{"formula": "InGaZnO4 in the amorphous state", "case": "O atom (bonded to 2 In and 1 Ga at 1.80 to 2.13 Å), pristine structure from quench run 5", "xc": "r2SCAN", "remark": "such values missed their lab check; a learned potential made the glass; the sign means little, as η is near 1", "quadrupole coupling C_Q of ¹⁷O [MHz]": -4.45, "field-gradient asymmetry η": 1}